First-principles data

Ca<sub>3</sub>Pd<sub>4</sub>Si<sub>4</sub> (#71) | DFT (r2SCAN) | ε″ (interband, 3 eV): 6.2 | ε″ (interband, 5 eV): 5.9
In5Sb (Cmmm) | DFT (r2SCAN) | ε″ (interband, 0.5 eV): 114 | ε″ (interband, 0.75 eV): 83 | ε″ (interband, 1 eV): 72 | ε″ (interband, 1.25 eV): 60 | ε″ (interband, 1.5 eV): 48 | ε″ (interband, 2 eV): 21
Rb<sub>3</sub>Ag<sub>2</sub>Br<sub>7</sub> (#139) | r²SCAN+rVV10 | ε″ (interband, 0.5 eV): 6.3 | ε″ (interband, 0.75 eV): 7.4 | ε″ (interband, 1 eV): 6.9 | ε″ (interband, 1.25 eV): 5.8 | ε″ (interband, 1.5 eV): 2.1 | ε″ (interband, 2 eV): 0.89
SrPd<sub>2</sub>Al<sub>8</sub> (#12) | DFT (r2SCAN) | ε″ (interband, 0.5 eV): 58 | ε″ (interband, 0.75 eV): 49 | ε″ (interband, 1 eV): 35 | ε″ (interband, 1.25 eV): 29 | ε″ (interband, 1.5 eV): 27 | ε″ (interband, 2 eV): 21
Ba<sub>2</sub>Au<sub>6</sub>AlSi (#71) | DFT (r2SCAN) | ε″ (interband, 0.5 eV): 61 | ε″ (interband, 0.75 eV): 46 | ε″ (interband, 1 eV): 27 | ε″ (interband, 1.25 eV): 14 | ε″ (interband, 1.5 eV): 12 | ε″ (interband, 2 eV): 11
Y3Zr2Sb3 (P63/mcm) | r²SCAN+rVV10 | ε″ (interband, 0.5 eV): 36 | ε″ (interband, 0.75 eV): 24 | ε″ (interband, 1 eV): 23 | ε″ (interband, 1.25 eV): 22 | ε″ (interband, 1.5 eV): 19 | ε″ (interband, 2 eV): 14
AmSi<sub>2</sub> (#141) | DFT (r2SCAN) | ε″ (interband, 0.5 eV): 64 | ε″ (interband, 0.75 eV): 52 | ε″ (interband, 1 eV): 36 | ε″ (interband, 1.25 eV): 31 | ε″ (interband, 1.5 eV): 30 | ε″ (interband, 2 eV): 22
TiCoRuZn (#216) | DFT (r2SCAN) | ε″ (interband, 0.5 eV): 89 | ε″ (interband, 0.75 eV): 32 | ε″ (interband, 1 eV): 27 | ε″ (interband, 1.25 eV): 43 | ε″ (interband, 1.5 eV): 41 | ε″ (interband, 2 eV): 21